Within ωB97X-D3(BJ), gaseous Al(vinyl)Cl2⁻ (doublet, anion of: dichloro(vinyl)aluminium) is found to have a net Hirshfeld charge on the Al atom of 0.11 e, a net charge on the vinyl ligand from Hirshfeld population analysis of -0.38 e, a charge on each chlorine atom by Hirshfeld partitioning of -0.37 e, a Hirshfeld spin density on Al of 0.75, a Hirshfeld spin population on the ethenyl ligand of 0.12 and a Hirshfeld spin population per Cl atom of 0.07.
(1-ethyl-1,4-cyclohexadiene)(ethylbenzene)ruthenium adsorbed on a full inhibitor layer of aniline (bound by aniline → C6H6N* + ½ H2; 1.9 per nm²), less one molecule per cell, on bare Ru(0001) (1.57 nm² cell) was studied in optB88-vdW//r²SCAN+rVV10 (remark: not checked against measurements), where its adsorption energy of the intact molecule, negative when bound equals -2.60 eV.
Within rev-vdW-DF2, the elementary step Ta(NH3)F5* → Ta(NH3)F4* + F* on the N-terminated (10-11) surface of ε-phase TaN (remark: this method puts whole depositions too far uphill) is found to have a ΔE of reaction with adsorbates at infinite separation of -0.97 eV.
Within ωB97M-V/SMD//B3LYP-D4, the aqueous cleavage of the Ta-O bond of TaO(OH)2-OTaO(OH)2 (a cluster model of Ta2O5) by H2SO4 (3 further explicit waters, etchant at 1 mol/L, its parts already together, a path on which the metal first binds the new group) (remark: this method missed its lab check; the metal has fewer neighbors than in many solids, so may react far more easily than its film; the metal may hold too few waters; ωB97M-V's barriers on metals are below measured ones; forms with a further bridge, which can be much lower, were left out) is found to have a Gibbs energy of activation at 25 °C taken as the largest increase from the reactants or any preceding minimum of 60.2 kJ/mol and a log10 of the pseudo-first-order Eyring rate constant per bond in s⁻¹ at 25 °C and 1 mol/L preassociated etchant of 2.3.
the aqueous cleavage of the Si-O bond of Si(OH)2F-OSiH3 (a cluster model of SiO2) by water (helped by H3PO4) (3 further explicit waters, etchant at 1 mol/L, associative path) was studied in DLPNO-CCSD(T)/CBS//B3LYP-D4 plus ωB97M-V/SMD solvation (remark: this method missed its lab check), where its Gibbs energy of activation at 25 °C taken as the largest increase from the reactants or any preceding minimum equals 69.6 kJ/mol and its log10 k (Eyring, per bond, k in s⁻¹, 25 °C, 1 M etchant) equals 0.6.
Si–O bond cleavage in Si(OH)3-OSiH3 (a cluster model of SiO2) by aqueous NH2OH attacking through its O atom (3 additional explicit water molecules, 1 M etchant, associative pathway, not the lowest path found) was studied in LC-ωPBE-D3(BJ)/SMD//B3LYP-D4 (remark: this method missed its lab check), where its Gibbs energy of activation at 25 °C taken as the largest increase from the reactants or any preceding minimum equals 90.4 kJ/mol.
Within PBEsol + Boltzmann transport, Al-terminated θ-CuAl2(110) with 8.0 C atoms per nm², deposited at random and annealed (mean of 2 samples, cut with its top layer 1.35 Å above the next (Al) layer, termination variant 1, 163 Å² surface cell) (remark: the same calculation in r2SCAN missed its lab check on pure metals) is found to have a diffuse scattering fraction 1 - p (0 for specular scattering) of 0.903, a direction-averaged (ρ − ρ_bulk)·d per surface of a thick film of 11.28 μΩ cm nm, a surface-scattering contribution to the resistivity–thickness product per surface, thick-film limit, current along [001] of 10.29 μΩ cm nm and a surface-scattering contribution to the resistivity–thickness product per surface, thick-film limit, current along [1-10] of 12.27 μΩ cm nm.
Within RPBE//r²SCAN+rVV10, the reaction 1/2 Cl2(g) → Cl(surface) on TiN(111), with a full layer of O in the places of the next N, after adsorbing 6.5 Cl per nm² (surface unit cell of 0.93 nm²) (remark: not checked against measurements; a rebuilt layer, which a real surface needn't reach) is found to have a ΔEr averaged over coverage from 0 to this value of -1.39 eV and a ΔEr averaged over the coverage interval starting at 3.2 nm⁻² and ending at this coverage of -0.71 eV.
Within PBE0-D3(BJ)//ωB97X-D3(BJ), the gas-phase dissociative ionization e⁻ + InF3(thf) → InF2(thf) + F⁺ + 2 e⁻ (thf: tetrahydrofuran) (remark: not checked against measurements) is found to have a thermochemical threshold Eth(0 K) of 22.00 eV.
Within HSE06 on r²SCAN geometries, the recoil ejection of F from the surface of F-terminated Si(100)-(2×1) (one F per dimer atom) (fluorine at the very top of the slab, attached through 1 F–Si bond, recoiling perpendicularly outward, 0 K, 1.18 nm² cell) (remark: the same calculation in r2SCAN missed its lab check on differences between elements' cohesive energies) is found to have an unrelaxed binding energy of F (cost of removal as a neutral atom, all atoms fixed) of 5.61 eV.
Within PBEsol ΔSCF on r²SCAN+rVV10 geometries, a C atom (bonded to 2 H, N and C) of intact adsorbed (3-aminopropyl)triethoxysilane on HfO2(-111) (monoclinic, hydroxylated, 2.3 terminal OH nm⁻² + 2.3 bridging OH nm⁻²) (θ = 0.76 nm⁻²) (remark: not checked against measurements; partly dissociated, with a bond stretched by over 18%; a bond of the surface opens) is found to have a core-level C 1s binding-energy shift (relative to C bonded to 2 H, N and C in gaseous APTES) of 0.04 eV.
Within PBEsol, Ag on Co's site in hcp Co (P63/mmc) (remark: the same calculation in RPBE missed its lab check) is found to have a lowest principal value of the force dipole tensor (positive when it dilates the crystal) of 9.7 eV, an intermediate eigenvalue of the elastic dipole tensor (positive for lattice expansion) of 9.8 eV and an elastic dipole tensor, max. principal value (> 0 for expansion) of 9.8 eV.
Substitutional Fe on the Ga site paired with a vacancy on the N sublattice in wurtzite GaN (charge 0, spin 2, about Cs symmetry, nucleus: Ga with 3 N at 1.94 to 1.96 Å, 3.05 Å from the atom with the most spin, mean of 2 alike) was studied in HSE06 (remark: the isotropic part lacks core polarization), where its A_iso(⁶⁹Ga) equals -3.43 MHz and its anisotropic part (A∥ − a_iso)/2 of the ⁶⁹Ga hyperfine interaction equals -0.20 MHz.
Within a collision-limit estimate on PBE0-D3(BJ), the gas-phase reaction Zr(NCO)4 → Zr(NCO)3 + NCO (remark: not checked against measurements) is found to have a log₁₀ of the upper-bound high-pressure-limit rate coefficient in s⁻¹ at 200 °C of -35.2, a log₁₀ of the upper-bound high-pressure-limit rate coefficient in s⁻¹ at 300 °C of -25.7 and a log₁₀ of the upper-bound high-pressure-limit rate coefficient in s⁻¹ at 400 °C of -19.0.
zinc-blende ZnS(110), with one H2S for each top Zn, a third of them split into SH and H was studied in HSE06 ΔSCF on r²SCAN+rVV10 geometries (remark: its lab check passed, but had no case like this; the surface is metastable, as it has a lower form; its calibration, in a metal, may not carry over), where its zinc 2p3/2 ionisation energy (interior line, approx. 6 Å below the surface, relative to vacuum, calibrated against a single measured line) equals 1026.63 eV.
the gas-phase reaction Hf(MeCp)(OEt)3 → Hf(MeCp)(OEt)2 + OEt was studied in a collision-limit estimate on CCSD(T)//PBE0-D3(BJ) (remark: not checked against measurements), where its log₁₀ of the upper-bound high-pressure-limit rate coefficient in s⁻¹ at 200 °C equals -32.7, its log₁₀ of the upper-bound high-pressure-limit rate coefficient in s⁻¹ at 300 °C equals -23.4 and its log₁₀ of the upper-bound high-pressure-limit rate coefficient in s⁻¹ at 400 °C equals -16.9.